Simulation summary

Neutral V(Ti) in a sheet of ZrTi3Se8 (36 atoms per supercell) was studied in r2SCAN+rVV10 (remark: doubtful: the moment doesn't fit the electron count, so bands are partly filled on this k-mesh), where its net magnetic moment of the simulation cell (spin only) equals 1.5 μ_B and its maximum atom-resolved spin moment equals 0.397 μ_B.

Within PBEsol, Sc(Ni) in ilmenite NiTiO3 (R-3) (dopant: Sc, 12.5%) (remark: not the ground state) is found to have a net magnetic moment of the simulation cell (spin only) of 13 μ_B and a maximum atom-resolved spin moment of 1.463 μ_B.

Within PBEsol, Zn(Cu) in RuNi2Cu (Cm) (1/9 substitution) (remark: doubtful) is found to have a net magnetic moment of the simulation cell (spin only) of 6.374 μ_B.

Within LDA, N(C) in simple hexagonal graphite (C) (1/36 substitution) (remark: doubtful) is found to have a net magnetic moment of the simulation cell (spin only) of 0.323 μ_B and a maximum atom-resolved spin moment of 0.021 μ_B.

Within BLYP+U, Cd substituting for Tl (site 2 of 2) in LaScTl2Se4 (P2/m) (1 in 8) (remark: doubtful: the moment doesn't fit the electron count, so bands are partly filled on this k-mesh) is found to have a net magnetic moment of the simulation cell (spin only) of 0.660 μ_B and a maximum atom-resolved spin moment of 0.143 μ_B.

Within DD-RSH-CAM, Ge(P) (next to 4 Ga) in Ga5AlP4Sb2 (Pmm2) (1/8 substitution) (remark: doubtful) is found to have a net magnetic moment of the simulation cell (spin only) of 0.500 μ_B and a maximum atom-resolved spin moment of 0.057 μ_B.

Within LDA, Sn(Ir) in Ca4IrO6 (R-3c) (1/4 substitution) is found to have a net magnetic moment of the simulation cell (spin only) of 3 μ_B and a maximum atom-resolved spin moment of 0.596 μ_B.

Within r²SCAN, Cu(Ge) in a sheet of GeS (1/16 substitution) is found to have a net magnetic moment of the simulation cell (spin only) of 1 μ_B and a maximum atom-resolved spin moment of 0.221 μ_B.